Simulation summary

Sr2AuAs in R-3m / r2SCAN+rVV10 / m_n* parallel to the (001) plane 0.31 m_e / m_e*[001] 0.19 m_e
Al₂Se₂Te₂Zn in No. 1 / r2SCAN+rVV10 / effective mass of electrons at an angle of 22° to the crystallographic b axis 0.20 m_e / electron mass 22° off the a-axis 0.21 m_e / m_e* at 5° from the ab-plane normal 0.74 m_e